First-principles data

tetragonal ZnBeTe$_2$ [P$\bar{4}$m2, tetragonal] | r2SCAN+rVV10 | vibrational free energy (50 K): 36 meV/atom | vibrational free energy (100 K): 32 meV/atom | vibrational free energy (200 K): 12 meV/atom | vibrational free energy (298 K): -18 meV/atom | vibrational free energy (600 K): -151 meV/atom | vibrational free energy (1000 K): -385 meV/atom
LaCo2Ge2 [I4/mmm] | r2SCAN | vibrational free energy (50 K): 31 meV/atom | vibrational free energy (100 K): 28 meV/atom | vibrational free energy (200 K): 9 meV/atom | vibrational free energy (298 K): -20 meV/atom | vibrational free energy (600 K): -152 meV/atom | vibrational free energy (1000 K): -387 meV/atom
tetragonal CaPtAs [I4$_1$md, tetragonal] | r2SCAN | vibrational free energy (50 K): 24 meV/atom | vibrational free energy (100 K): 19 meV/atom | vibrational free energy (200 K): -5 meV/atom | vibrational free energy (298 K): -41 meV/atom | vibrational free energy (600 K): -193 meV/atom | vibrational free energy (1000 K): -455 meV/atom
tetragonal La$_2$ZnTi$_2$O$_8$ [P$\bar{4}$m2, tetragonal] | r2SCAN | vibrational free energy (50 K): 62 meV/atom | vibrational free energy (100 K): 60 meV/atom | vibrational free energy (200 K): 50 meV/atom | vibrational free energy (298 K): 33 meV/atom | vibrational free energy (600 K): -58 meV/atom | vibrational free energy (1000 K): -235 meV/atom